Calculated properties

| Crystal | Space group | Case | Functional | Remark | Result |
|---|---|---|---|---|---|
| Ag3Sn | I4/mmm | (100) surface, 4.2 Å film | r2SCAN | doubtful: the k-mesh, or the interpolation on it, may be too coarse | density of states within about 0.2 eV of the Fermi level 0.468 states/eV per atom |
| NaBeSb | P6_3/mmc | (11-20) facet, film thickness 4.1 Å | TASK | - | ionization energy 4.5 eV |
| Ta2RuAl3 | P63/mmc | neutral Ru vacancy, 36-atom cell, from the pure elements | r2SCAN | - | formation energy 2.7 eV |
| MgZr3 | Pmmn | - | LDA | without LO-TO splitting | highest zone-center phonon 273 cm⁻¹ |
| ZrWMo2S8 | P-6m2 | - | vdW-DF-cx | - | density of states within about 0.4 eV of the Fermi level 0.150 states/eV per atom |
| RbFeS2 | C2/m | substitutional Cl impurity at the S site (2-fold site), sublattice concentration 1/20 | HSE06 | - | net spin moment of the cell 1 μB; largest spin moment on one atom 3.512 μB |
| La2Pt3GaSi4 | C222 | Lu substituting for La, 1 in 6 | r2SCAN | - | density of states within about 0.4 eV of the Fermi level 0.304 states/eV per atom |
| NbCrSi | P-62m | (10-10) facet, film thickness 5.7 Å | HSE06 | - | density of states within about 0.2 eV of the Fermi level 0.466 states/eV per atom; spin polarisation near the Fermi level -48.67 %; largest spin moment on one atom 2.930 μB |
| CdGa2SiO6 | P-3m1 | neutral antisite Ga on the Si sublattice, vs. pure elements, 40 atoms/cell | SevenNet-0 (machine-learned potential) | - | formation energy 1.5 eV |
| BaLaNO | R3m | - | vdW-DF | - | hole mass (harmonic mean over directions) 1.119 m_e |
| TiMoReS6 | Cm | atomically thin sheet, 1-layer-thick film | r²SCAN+D3(BJ) | - | mean distance to the nearest neighbour 2.387 Å; height between the outermost atoms 3.061 Å; lattice constant a 3.191 Å; lattice constant b 16.72 Å |
| La2STe2 | Cmc2_1 | (110) facet, film thickness 8.7 Å | HSE06 | - | calculated band gap 1.8 eV |
| InGa3P2As2 | Amm2 | neutral P vacancy (next to 4 Ga), 32-atom cell | r²SCAN+D3(BJ)-ATM | - | calculated gap between filled and empty levels 0.000 eV |
| Y2AgSe | Cmcm | (110) surface, 11.7 Å film | HSE06 | doubtful: it includes the strain energy of another functional's geometry | surface energy 1.1 J/m² |
| Be2Ag4SiGeTe8 | Amm2 | - | r2SCAN | doubtful: it includes the strain energy of another functional's geometry | energy of mixing from BeAg2SiTe4 and BeAg2GeTe4 in the I-42m structure 1.036 meV/atom |
| TiIrO4 | - | film, in (110) orientation,, ~9 Å thick ({100} of the parent tetragonal lattice), outermost O replaced by Se | rev-vdW-DF2 | - | work function 5.5 eV |
| CoPTe | P2_13 | - | PET-OMat-S (machine-learned potential) | - | formation energy -0.3 eV per atom |
| Ta2TiNb12 | I4/m | - | r²SCAN+SOC | - | density of states within about 0.4 eV of the Fermi level 1.379 states/eV per atom; energy of mixing from TiNb4 and TaNb4 in the I4/m structure 0.523 meV/atom |
| CeIr2Sn2 | P4/nmm | - | PBEsol+SOC | - | calculated band gap 0.0 eV |
| Ga8Te2Se5S | P1 | As substituting for Te (site 2 of 2), 1 in 4 | HSE06+D3(BJ) | - | calculated gap between filled and empty levels 0.000 eV |
| Sc3CoZn2 | P4/mmm | (110) facet, film thickness 6.8 Å | HISS | - | magnetic moment 0.1 μB per atom |
| CePtSi | I41md | (100) surface, 8.1 Å film | r2SCAN | - | work function 3.6 eV |
| CuBS2 | I-42d | Rh substituting for Cu, 1 in 8 | N12 | doubtful: it includes the strain energy of another functional's geometry | substitution energy 1.6 eV |
| Hf3Mn2Pd | P4/mmm | (110) facet, film thickness 9.0 Å | HSE06 | doubtful: the cells may differ in a second way, such as a distortion that only some of them made, so their differences needn't come from the stated change | work function 4.1 eV |
| YHf5N6 | C2/m | neutral N interstitial, 36-atom cell | r²SCAN+SOC | - | density of states within about 0.4 eV of the Fermi level 0.226 states/eV per atom |
| Ba2SrReO6 | C2/m | (010) surface, 11.9 Å film | r2SCAN | - | surface energy 0.9 J/m² |
| Ba2AgIn3Sn4 | P-4m2 | - | PBEsol | - | density of states within about 0.4 eV of the Fermi level 0.378 states/eV per atom |
| In2Ga4PAs5 | P3m1 | substitutional Pb impurity at the In site (next to 1 As and 3 P), sublattice concentration 1/8 | PBEsol | doubtful | net spin moment of the cell 0.333 μB; largest spin moment on one atom 0.036 μB |
| Ti2Mo4Si5 | C2/c | neutral antisite Ti on the Si sublattice (next to 4 Mo, 2 Si and 4 Ti), vs. pure elements, 44 atoms/cell | PBEsol | doubtful: it relaxed to a cell whose proportions differ from the given one's by over 8% | formation energy 1.9 eV |
| TiNbMo6 | P4/mmm | - | r2SCAN | - | lattice constant a 4.478 Å; lattice constant c 6.339 Å; density 9.361 g/cm³; mean distance to the nearest neighbour 2.742 Å; mean distance from Nb to its 8 nearest neighbours 2.746 Å |
| Fe2Co | Fmmm | (001) facet, film thickness 5.9 Å | PBEsol | - | calculated band gap 0.0 eV |
| Rb2SrZn2Se3S | Cm | - | r2SCAN | - | mean distance from S to its nearest neighbour 2.412 Å; mean distance from Se to its nearest neighbour 2.444 Å |